formula & case & functional & remark & result \\
\hline
NH$_2$- and NH-covered beta-phase Si$_3$N$_4$(0001) (6.0 and 6.0 per nm², respectively) & F atom (bonded to N of the surface) of reacted ClF3 (split into ClF2 (with no bond to the surface) and F (on N)), θ = 0.67 nm⁻² & HSE06 ΔSCF on r2SCAN+rVV10 geometries & not checked against measurements; other products may be lower; less sure, as electrons probably drifted into a level that the hole pulls down & ΔBE(F 1s) relative to the site-averaged value for F bonded to Cl in gas-phase ClF$_3$ -2.17 eV \\
gas-phase reaction MgClBr → MgCl + Br & - & PBE0-D3(BJ) & - & reactant Mg-Br distance to the leaving group 2.312 Å; total Wiberg-Mayer bond order to the dissociating ligand 0.44; compliance-based force constant of the bond that breaks 179 N/m; QTAIM charge of the leaving ligand in the reactant -0.83 e; unrelaxed electronic dissociation energy 406 kJ/mol \\
amorphous HfO$_2$ with 5.0 HBr nm⁻² adsorbed on the clean surface & removal of one surface atom as HfBr4(g), A = 1.20 nm² per surface cell & r2SCAN+rVV10 & not checked against measurements; a rebuilt layer, which a real surface needn't reach; an upper bound; one patch of a glass that a learned potential made & E$_{removal}$ (easiest site found, any ligands from the surface) 4.50 eV \\
aqueous cleavage of the Si-O bond of SiF2-O in the ring SiF2O(SiH2O)4 (a cluster model of SiO2) by OH⁻ & extra explicit waters: 3, etchant: 1 M, mechanism: associative & ωB97M-V/SMD//B3LYP-D4 & this method missed its lab check; the change with temperature is unreliable & maximum Gibbs energy rise from the reactants or any minimum to a later transition state at 80 °C 66.8 kJ/mol; log10(k$_{Eyring}$/s⁻¹) per bond at 80 °C with 1 mol/L etchant 3.0 \\